Mg$_2$HgTe$_3$ (Cc) was studied in r2SCAN+rVV10, where its mass density equals 5.17 g cm⁻³, its energy relative to the most stable decomposition products equals 12 meV per atom and its cohesion energy equals 2.71 eV per atom.